{"formula": "adsorbate-free Mo (110) facet", "case": "surface Mo atom (bonded to 10 Mo, and to O of the adsorbate; level with the adsorbate-free surface's top heavy atom; one of 2 alike) beside reacted N2O (split into N2 (on Mo) and O (on Mo)), coverage 0.89 per nm²", "xc": "r2SCAN+rVV10", "remark": "other products may be lower", "shortest bond length Mo-Mo [Å]": 2.61, "longest bond length Mo-Mo [Å]": 3.16, "bond length Mo-O (to the adsorbate) [Å]": 2.01}